DFT results

When Si on In's site in zinc-blende InAs (space group F-43m) (charge +1) is calculated with DFT (r2SCAN), the d_Si–As (4 nearest As) is 2.42 Å.